Calculated properties

ferroelectric LiNbO3 (R3c), started as Cc; SevenNet-l3i5 (machine-learned potential); relative energy vs. the R-3c polymorph -30.11 meV per atom